DFT results

1. bare Ru(0001), surface Ru atom (bonded to 9 Ru, and to Cl of the adsorbate; level with the adsorbate-free surface's top heavy atom; one of 8 alike) beside reacted MoOCl4 (split into ClMoO (on Ru) and 3 × Cl (on Ru)), coverage 0.99 per nm²: PBEsol ΔSCF on r2SCAN+rVV10 geometries (remark: its lab check passed, but had no case like this; other products may be lower) binding energy of the Ru 3d5/2 photoemission line (zero at the Fermi level, calibrated using one measured line) 279.73 eV, Ru 3d5/2 binding energy shift relative to the substrate peak -0.27 eV